{"formula": "CoNbTe2", "sg": "Cmce", "xc": "rVV10", "formation energy from the elements [eV/atom]": -0.30}
{"formula": "Bi3Ca3As2PSe2S", "sg": "P1", "xc": "r2SCAN", "formation energy from the elements [eV/atom]": -1.03}